## indium gallium zinc oxide (space group P2/m), S dopant on an O site, ordered-cation cell, O site, neighbours 2 Ga + 2 Zn, d_avg = 2.03 Å, M = 1 μB (q = +1), M = 0 μB (q = 0), metastable at q = 0
HSE06 + one-dimensional multiphonon theory results
remark: one charge is never the lowest (negative U); such values missed their lab check badly, and real capture can be far faster
direct multiphonon capture cross-section at 300 K (hole capture at charge 0): 3e-15 cm²
direct multiphonon capture cross-section at 150 K (hole capture at charge 0): 3.9e-15 cm²
direct multiphonon capture cross-section at 450 K (hole capture at charge 0): 2.6e-15 cm²
direct multiphonon capture coefficient at 300 K (hole capture at charge 0): 2.4e-08 cm³/s
activation energy of the capture cross-section near 300 K (hole capture at charge 0): -0.01 eV

## c-elemental silicon, substitutional Au atom, μ_tot(q = +1) = 2 μB, μ_tot(q = 0) = 1 μB
DD-r2SCAN + one-dimensional multiphonon theory with HSE06 coupling results
remark: the spin is unsure; the carrier changes its orbital on the way; from an extrapolated curve; such values missed their lab check badly, and real capture can be far faster
direct multiphonon capture cross-section at 300 K (hole capture at charge 0): 5.8e-15 cm²